Calculated properties

With r2SCAN on r2SCAN+rVV10 geometries, we obtain for an F atom (in F5Mo; bonded to Mo; F-Mo 1.87 Å) of reacted MoF6 (split into F5Mo (on O) and F (on Hf)) on aminated monoclinic HfO2(001), with 3.8 bridging NH2 and 3.8 bridging OH per nm² (coverage 0.95 per nm²) (remark: the surface is metastable, as it has a lower form; other products may be lower; less sure, as electrons probably drifted into a level that the hole pulls down) a Bader charge on core-ionised F, counting the hole's positive charge of 0.05 e and a number of electrons gained by the adsorbate on core-hole formation from Bader analysis, which overestimates the charge transfer of 0.39.